compound  case  theory  remark  shortest bond from adsorbate F to surface Ta [Å]
XeF2 adsorbed on bare cubic TaN(100), distorted  coverage 0.65 per nm², reacted: split into Xe (on Ta) and 2 × F (on Ta), 2 Xe-F bonds opened  rev-vdW-DF2  the thin slab distorts; the surface is metastable, as it has a lower form  1.93